Calculations on SiO2 (1 0 0) (Pna21) (5.1 Å thick) with r²SCAN yield an ionization energy of 8.81 eV. In experiments on SiO2 (amorphous), the ionisation energy is 9.4 eV.

With HSE06, we obtain for the (11-20) surface of Al2NP (P3m1) (5.2 Å film) an ionization energy of 5.89 eV.

Calculations on a (100) film of InBi (≈7 Å thick, Bi → P substitution at the outermost Bi sites) with PBE yield an ionization energy of 4.41 eV.

With PBE+D3(BJ), we obtain for a sheet of Sn3S2Se4 (C2/m) (1L nanosheet) an ionization energy of 6.06 eV.

With revPBE, we obtain for a sheet of W2MoS6 an ionization energy of 5.67 eV.

With r²SCAN, we obtain for GeSe2 (0 1 0) (Fdd2) (16.1 Å thick) an ionization energy of 6.02 eV.

With PBE, we obtain for ordered Cd0.6Zn0.4S (0 1 0) (Cm) (4.0 Å thick) an ionization energy of 6.03 eV.

Calculations on 9R-ZnS (11-20) (R3m) (5.6 Å thick) with PBE yield an ionization energy of 6.10 eV. Experimentally, ZnS (phase not stated) has an ionisation energy of 7.5 eV (photothreshold).

With PBEsol+D3, we obtain for a sheet of romarchite (SnO) (2L) an ionization energy of 4.44 eV. As measured, SnO (P4/nmm) has an ionisation energy of 4.65 eV (film, p-type, measured in air, photoelectron spectroscopy in air).

With rev-vdW-DF2, we obtain for a sheet of Sn2MgO3 (Cmme) (1L nanosheet) an ionization energy of 4.97 eV.

Calculations on a sheet of Hf2TiS6 (C2/m) (2L) with HSE06 yield an ionization energy of 6.69 eV.

Calculations on wolframite InTaO4 (0 0 1) (5.2 Å thick) with HSE06@PBE yield an ionization energy of 8.14 eV.